Relaxed structures from a DFT study of a Ge dangling bond (backed by three O) near the interface of nitrided GeO2 on Ge(001)

They can include metastable forms and reference structures, such as a clean host or a free molecule. Learned potentials proposed many of the starting structures, and made any amorphous part.

A reaction's end (ClGe125H3N8O56), relaxed in HSE06:
193
Lattice="11.3532 0 0 0 11.3532 0 0.4159 -0.037 28.0251" pbc="T T T"
O 5.517 0.061 0.221
O 5.666 5.464 0.226
O 0.143 6.21 0.263
Ge 6.955 6.55 0.816
Ge 4.533 10.036 0.784
Ge 1.197 0.916 0.852
Ge 4.484 4.392 1.02
Ge 10.653 10.577 0.97
Ge 9.567 3.572 1.097
Ge 1.508 7.086 1.065
Ge 7.712 1.943 1.24
Ge 5.896 8.45 2.085
Ge 0.184 2.715 2.222
Ge 2.954 11.251 2.247
Ge 8.802 0.064 2.328
Ge 8.629 5.53 2.273
Ge 0.164 8.686 2.287
Ge 5.814 2.855 2.411
Ge 2.959 5.669 2.399
Ge 10.066 7.103 3.57
Ge 7.322 9.871 3.561
Ge 4.372 1.347 3.666
Ge 1.546 4.168 3.681
Ge 4.447 7.149 3.671
Ge 10.159 1.426 3.822
Ge 7.221 4.273 3.837
Ge 1.615 9.916 3.803
Ge 0.129 5.66 5.027
Ge 5.864 11.28 5.015
Ge 2.974 2.776 5.109
Ge 8.678 8.483 5.064
Ge 0.199 -0.008 5.195
Ge 8.686 2.839 5.174
Ge 5.817 5.736 5.158
Ge 3.043 8.495 5.153
Ge 7.253 1.36 6.49
Ge 4.392 4.243 6.5
Ge 10.098 4.286 6.537
Ge 1.582 7.034 6.485
Ge 7.259 7.132 6.549
Ge 4.462 9.928 6.528
Ge 10.099 9.896 6.519
Ge 1.587 1.411 6.596
Ge 5.83 2.809 7.882
Ge 2.985 5.642 7.945
Ge 8.681 5.701 7.934
Ge 0.178 8.469 7.902
Ge 3.029 11.331 7.943
Ge 8.678 11.328 7.93
Ge 0.152 2.854 7.963
Ge 5.842 8.522 7.979
Ge 4.426 1.41 9.333
Ge 7.239 4.259 9.289
Ge 10.113 7.096 9.348
Ge 1.607 9.877 9.328
Ge 10.074 1.421 9.371
Ge 1.577 4.243 9.385
Ge 4.404 7.076 9.375
Ge 7.273 9.938 9.371
Ge 5.842 0.012 10.746
Ge 8.628 2.89 10.749
Ge 0.178 11.298 10.715
Ge 3.009 2.803 10.757
Ge 5.847 5.643 10.758
Ge 0.17 5.693 10.768
Ge 2.997 8.493 10.821
Ge 8.692 8.506 10.755
Ge 1.605 1.336 12.136
Ge 7.18 1.489 12.154
Ge 4.426 4.214 12.172
Ge 10.049 4.332 12.16
Ge 1.564 7.063 12.248
Ge 7.278 7.085 12.163
Ge 4.471 9.939 12.191
Ge 10.121 9.899 12.163
Ge 8.665 0.064 13.415
Ge 11.46 2.791 13.395
Ge 3.065 -0.012 13.622
Ge 3.032 5.599 13.593
Ge 5.898 8.501 13.594
Ge 5.755 2.817 13.694
Ge 8.68 5.768 13.674
Ge 11.459 8.462 13.671
Ge 10.036 1.456 14.84
Ge 1.504 4.103 14.833
Ge 7.338 10.048 14.893
Ge 7.268 4.254 14.989
Ge 4.47 7.058 14.977
Ge 1.627 9.894 14.961
Ge 4.353 1.389 15.226
Ge 9.969 7.218 15.281
Ge 11.543 0.084 16.132
Ge 0.32 5.7 16.211
Ge 8.716 2.865 16.32
Ge 2.746 8.141 16.299
Ge 6.023 5.811 16.397
Ge 2.491 2.555 16.486
O 1.664 6.782 16.498
Ge 9.023 9.28 16.504
Ge 5.946 11.293 16.465
O 7.25 7.006 16.936
N 1.198 1.329 17.151
H 9.648 3.697 17.195
N 10.439 10.311 17.162
O 4.948 10.156 17.394
Ge 7.206 1.612 17.745
O 11.522 4.775 17.744
O 5.321 5.287 17.929
O 5.694 2.53 17.985
N 2.928 3.625 17.979
O 3.147 8.248 18.005
N 8.056 9.411 18.116
Ge 7.303 7.799 18.512
Ge 4.663 3.802 18.564
Ge 4.509 9.048 18.673
Ge 1.521 0.667 18.802
Ge 1.531 4.468 18.819
Ge 11.08 9.643 18.764
O 1.347 10.275 18.779
O 11.191 7.911 18.893
O 3.178 0.966 19.206
O 5.707 7.894 19.155
N 8.166 1.163 19.293
O 1.87 6.012 19.547
Ge 8.416 10.664 19.463
O 8.314 6.908 19.577
O 8.517 4.065 19.798
O 10.016 10.235 20.031
O 0.391 1.005 20.077
O 0.958 3.621 20.223
Ge 0.493 6.892 20.161
O 4.104 9.757 20.192
O 4.8 3.827 20.307
Ge 3.888 0.062 20.531
Ge 8.424 2.485 20.599
Ge 8.864 5.611 20.563
O 5.36 0.949 20.718
O 7.24 10.186 20.653
O 10.573 5.857 20.78
Ge 11.609 2.354 21.154
Ge 5.36 2.563 21.382
O 9.903 2.415 21.549
O 1.155 7.825 21.462
O 7.072 2.698 21.734
O 2.814 0.168 21.882
O 8.065 5.675 22.12
Ge 7.394 10.021 22.364
O 1.192 2.277 22.641
O 8.169 8.484 22.565
O 4.172 2.586 22.686
Ge 2.761 1.55 22.943
O 5.72 7.138 22.993
Ge 7.452 6.989 23.08
Ge 1.516 7.39 23.102
O 8.382 11.272 23.079
Cl 5.444 10.203 23.177
O 1.606 5.624 23.328
O 3.076 8.031 23.548
O 11.568 8.248 23.914
Ge 4.497 7.261 24.225
O 2.95 0.88 24.53
O 4.173 5.581 24.602
Ge 8.641 0 24.816
Ge 2.511 5.098 24.765
O 7.82 6.872 24.755
O 9.43 1.512 25.196
Ge 11.122 9.328 25.202
O 9.451 9.851 25.226
O 0.506 10.916 25.216
O 2.605 3.436 25.287
H 7.189 4.077 25.252
N 8.137 4.189 25.583
O 7.05 11.277 25.565
O 10.373 5.862 25.733
O 4.924 8.068 25.722
Ge 2.089 0.011 25.771
Ge 8.633 5.88 25.909
O 1.818 6.198 25.913
O 2.754 9.792 26.064
O 5.033 1.864 26.164
Ge 8.9 2.748 26.348
Ge 3.448 2.536 26.581
Ge 11.647 6.618 26.618
O 11.415 8.36 26.633
Ge 6.371 0.934 26.823
Ge 3.922 8.836 26.947
N 2.275 1.208 27.136
O 10.208 3.396 27.331
O 8.334 6.776 27.387
N 7.733 1.916 27.461
H 10.475 10.244 27.629
O 3.744 3.669 27.876
O 3.065 7.62 27.877
